compound, space group, system, functional, remark, result, lab value
Ag3 Al2 Au8 (010), "Cmmm, no. 65", t_film = 14.9 Å, DFT-LDA, doubtful, density of states within about 0.2 eV of the Fermi level 0.241 states/eV per atom, -
Ga4Al3As4Sb3, P1, "Sn substituting for As (site 3 of 4), 1 in 8", r2SCAN meta-GGA, -, substitution energy 1.7 eV, -
MgSiO3, Imm2, "S substituting for O (site 1 of 4), 1 in 18", DD-PBE0, -, computed widest gap near the Fermi level 5.985 eV; computed gap between filled and empty levels 5.985 eV, "undoped MgSiO3 (enstatite, Pbca): band gap = 8.8 eV (300 K, normal-incidence specular reflectance)"
Br6 Ca2 Mn1, -, "neutral missing Ca atom in a sheet, 27-atom supercell", r²SCAN+rVV10, -, electron affinity 6.6 eV, -
Nb1 Pd1 (110), "P4/mmm, no. 123", t_film = 7.9 Å, DFT (PBEsol), -, density of states within about 0.2 eV of the Fermi level 1.119 states/eV per atom, -
ordered GaAs0.8Sb0.2 (100), "I-4, no. 82", t_film = 18.2 Å, sX-LDA, -, electron affinity 3.7 eV, -
NiAs-type IrSn, -, -, OFR2, -, density of states within about 0.4 eV of the Fermi level 0.431 states/eV per atom, -
Ni4 Ti1, "I4/m, no. 87", -, MS1, -, computed band gap 0.0 eV, -
Bi1 S6 Sc3, "P2_1/m, no. 11", -, r2SCAN meta-GGA, -, hole mass (harmonic mean over directions) 0.759 m_e, -
Cl6 Hg1 Pt1, "C2/m, no. 12", -, SCAN+rVV10, -, hole mass (harmonic mean over directions) 1.761 m_e, -
O4 Sb1 Ta1, "Cmc2_1, no. 36", -, PBEsol+U, -, computed band gap 2.6 eV, O4 Sb1 Ta1 (phase not stated): band gap = 3.7 eV (powder)
VTa2NbC4, R-3m, -, r2SCAN meta-GGA, -, density of states within about 0.4 eV of the Fermi level 0.376 states/eV per atom, -
Al1 Cr1 F6, "R-3, no. 148", -, r²SCAN+rVV10, doubtful, hole mass (harmonic mean over directions) 4.856 m_e, -
MnPt6Ni5, P2/m, "(001) surface, 19.4 Å film", HSE06 hybrid DFT, -, computed band gap 0.0 eV, -
Ca2LaSbO6, P21/c, "(001) surface, 16.5 Å film", HISS+SOC, "doubtful: the cells may differ in a second way, such as a distortion that only some of them made, so their differences needn't come from the stated change", electron affinity 0.9 eV, -
La1 Pt5 Sb1, "P-1, no. 2", "neutral missing Pt atom (11-fold site), 42-atom supercell", DFT (PBEsol), -, density of states within about 0.4 eV of the Fermi level 0.540 states/eV per atom, -